Calculated properties

When Bi substituting for Sn (site 2 of 2) in Sn3Te4 (space group R-3m) (1 in 12) is calculated with BEEF-vdW (remark: doubtful: it includes the strain energy of another functional's geometry), the substitution energy E_sub is -0.01 eV.

We ran DFT (PBEsol) on Ta3MnIr4 (space group Cmmm) and found that its total magnetic moment per atom is 0.13 μB/atom.

We ran PET-MAD-S 1.6 (machine-learned potential) on the (010) surface of FrNa2Bi (space group Pmmn) (7.6 Å film) and found that its E_surf is 0.24 J/m2.

We ran r2SCAN meta-GGA on Al₂In₄P₃As₃ (space group R3, #146) and found that its a-axis lattice constant is 7.143 Å and its cell parameter along the c axis is 20.44 Å.

We ran DFT (PBEsol) on Rh₂YAs₂ (space group P4/nmm, #129) and found that its lowest zone-centre optic mode frequency (negative when imaginary) is 64.88 cm⁻¹.

When boron on the germanium site in orthorhombic Cu₂GeSe₃ (site fraction 1/5) is calculated with r2SCAN meta-GGA, the electronic density of states near the Fermi level (within about 0.4 eV) is 0.247 states/eV per atom.

We ran HSE06 hybrid DFT on zinc on the niobium site (12-fold site) in Nb₃B₂ (space group P4/mbm, #127) (site fraction 1/18) (remark: doubtful: it includes the strain energy of another functional's geometry) and found that its substitution energy E_sub is 1.21 eV.

When Pt4Co3NiGa4 (space group P-1) is calculated with HSE06 hybrid DFT (remark: doubtful: it includes the strain energy of another functional's geometry), the ΔE_mix vs. C2/m PtNiGa and C2/m PtCoGa is -9.461 meV/atom.

We ran vdW-DF3-opt1 on a neutral C interstitial in Hf2Zr2Al3 (space group Cmmm) (28-atom cell) and found that its electronic density of states near the Fermi level (within about 0.4 eV) is 0.617 states/eV per atom.

When OsScGe (10-10) (space group P-62m, #189) (thickness t = 18.0 Å) is calculated with r2SCAN+SOC, the WF is 4.10 eV.

When CoV₂BaO₈ (10-10) (space group P-3, #147) (thickness t = 13.4 Å) is calculated with r2SCAN+rVV10, the highest spin moment of any atom is 3.163 μB.

We ran r2SCAN meta-GGA on thallium on the cadmium site in SnAl₂CdO₆ (space group R3, #146) (site fraction 1/7) (remark: doubtful: the moment doesn't fit the electron count, so bands are partly filled on this k-mesh) and found that its calculated largest energy gap near the Fermi level is 2.271 eV and its calculated occupied-unoccupied gap is 0.000 eV.

When a neutral vacancy on the sodium sublattice (site 1 of 2) in TlNa₂SbI₆ (space group R3, #146) (calculated in a cell of 30 atoms) is calculated with r2SCAN meta-GGA (remark: doubtful: the moment doesn't fit the electron count, so bands are partly filled on this k-mesh), the total spin magnetic moment of the cell is 0.556 μB and the highest spin moment of any atom is 0.100 μB.

We ran AM05 on RuB2 (space group Pmmn) (remark: doubtful: the average over energy may be far from the value at the Fermi level itself, and can even change the other way) and found that its electronic density of states near the Fermi level (within about 0.4 eV) is 0.255 states/eV per atom.

When Au₃CuNi₁₀Ir₂ (space group Pmmm, #47) is calculated with r2SCAN meta-GGA (remark: doubtful), the spin polarization near EF is -54.51 % and the highest spin moment of any atom is 0.790 μB.

When CuCoTi₂ (110) (space group Fm-3m, #225) (thickness t = 8.4 Å) is calculated with DFT (PBEsol), the electronic density of states near the Fermi level (within about 0.2 eV) is 1.018 states/eV per atom.